r2SCAN molecular dynamics run on monoclinic HfO2(-111) after fluorination to a coverage of 18.3 F/nm², recoil ejection of F from the surface, single trajectory, 8.179 eV given to the F on top of the slab (1 F-Hf bond to the surface), directed 25° off the outward normal along a random unobstructed azimuth, 1.31 nm² lateral cell, 0 K finished: local moment μ_F (within atomic spheres, t = 7.25 fs) = 0.00 μ_B, local moment μ_F (within atomic spheres, t = 14.62 fs) = 0.00 μ_B, local moment μ_F (within atomic spheres, t = 23.4 fs) = 0.00 μ_B, local moment μ_F (within atomic spheres, t = 35.52 fs) = 0.32 μ_B, local moment μ_F (within atomic spheres, t = 47.24 fs) = 0.40 μ_B